DFT results

the gas-phase reaction Sb(NCO)3 → Sb(NCO)2 + NCO / ωB97M-V//PBE0-D3(BJ) (remark: not checked against measurements) / bond dissociation enthalpy at 298 K: 326.8 kJ/mol / ΔG_rxn at 298 K and 1 bar: 279 kJ/mol / ΔG_rxn at 500 K and 1 bar: 245 kJ/mol / ΔG_rxn at 700 K and 1 bar: 212 kJ/mol